- Co1 Ni1 O2 [No. 123], temperature: 300, grain: 20: Boltzmann equation in r²SCAN+U (remark: without scattering by spins) mean lattice thermal conductivity at 300 K by the Boltzmann equation in r2SCAN+U 27.86 W/(m K), lattice thermal conductivity in its worst direction at 300 K by the Boltzmann equation in r2SCAN+U 25.94 W/(m K), ratio of the best direction's lattice thermal conductivity to the worst's at 300 K by the Boltzmann equation in r2SCAN+U 1.18, mean lattice thermal conductivity in r2SCAN+U at 300 K in grains of 20 nm 9.5 W/(m K)
- O8 V2 W1 [No. 19], temperature: 300: Boltzmann equation in r²SCAN+U mean lattice thermal conductivity at 300 K by the Boltzmann equation in r2SCAN+U 1.45 W/(m K), lattice thermal conductivity in its worst direction at 300 K by the Boltzmann equation in r2SCAN+U 1.29 W/(m K), ratio of the best direction's lattice thermal conductivity to the worst's at 300 K by the Boltzmann equation in r2SCAN+U 1.30, mean width of the phonons, as a share of their frequency, in r2SCAN+U at 300 K 7.0 %, share of the lattice thermal conductivity that is tunnelling between modes in r2SCAN+U at 300 K 66 %
- MnF4 [I41md], temperature: 300: Boltzmann equation in r²SCAN+U (remark: without scattering by spins) mean lattice thermal conductivity at 300 K by the Boltzmann equation in r2SCAN+U 7.91 W/(m K), lattice thermal conductivity in r2SCAN+U at 300 K in the worst direction 5.67 W/(m K), ratio of the lattice thermal conductivity in r2SCAN+U at 300 K in the best direction to that in the worst 1.6
- NiGe2SiO7 [P1], temperature: 300: Boltzmann equation in r²SCAN+U (remark: without scattering by spins) mean lattice thermal conductivity at 300 K by the Boltzmann equation in r2SCAN+U 11.12 W/(m K), lattice thermal conductivity in r2SCAN+U at 300 K in the worst direction 10 W/(m K), ratio of the best direction's lattice thermal conductivity to the worst's at 300 K by the Boltzmann equation in r2SCAN+U 1.25
- Ba1 Ni1 O2 [No. 63], temperature: 300: Boltzmann equation in r²SCAN+U mean lattice thermal conductivity at 300 K by the Boltzmann equation in r2SCAN+U 5.90 W/(m K), lattice thermal conductivity in its worst direction at 300 K by the Boltzmann equation in r2SCAN+U 2.85 W/(m K), ratio of the best direction's lattice thermal conductivity to the worst's at 300 K by the Boltzmann equation in r2SCAN+U 4.20, mean width of the phonons, as a share of their frequency, at 300 K by the Boltzmann equation in r2SCAN+U 2.18 %, share of the lattice thermal conductivity that is tunnelling between modes at 300 K by the Boltzmann equation in r2SCAN+U 3.55 %
- Mg3 Mn1 O4 [No. 221], temperature: 300: Boltzmann equation in r²SCAN+U (remark: without scattering by spins) mean lattice thermal conductivity at 300 K by the Boltzmann equation in r2SCAN+U 23.96 W/(m K), lattice thermal conductivity in r2SCAN+U at 300 K in the worst direction 24 W/(m K), ratio of the best direction's lattice thermal conductivity to the worst's at 300 K by the Boltzmann equation in r2SCAN+U 1.00
- Mg1 O3 V2 [No. 164], temperature: 300: Boltzmann equation in r²SCAN+U (remark: without scattering by spins) mean lattice thermal conductivity at 300 K by the Boltzmann equation in r2SCAN+U 30.88 W/(m K), lattice thermal conductivity in r2SCAN+U at 300 K in the worst direction 22.4 W/(m K), ratio of the lattice thermal conductivity in r2SCAN+U at 300 K in the best direction to that in the worst 1.6
- strontium molybdate(VI) (SrMoO4) [No. 14], temperature: 300: Boltzmann equation in r²SCAN+U mean lattice thermal conductivity at 300 K by the Boltzmann equation in r2SCAN+U 1.12 W/(m K), lattice thermal conductivity in its worst direction at 300 K by the Boltzmann equation in r2SCAN+U 0.90 W/(m K), ratio of the best direction's lattice thermal conductivity to the worst's at 300 K by the Boltzmann equation in r2SCAN+U 1.44, mean width of the phonons, as a share of their frequency, in r2SCAN+U at 300 K 4.4 %, share of the lattice thermal conductivity that is tunnelling between modes in r2SCAN+U at 300 K 45 %; vs experiment: SrMoO4 (tetragonal, I41/a): thermal conductivity = 4 W/(m K) (single crystal, along a, 300 K)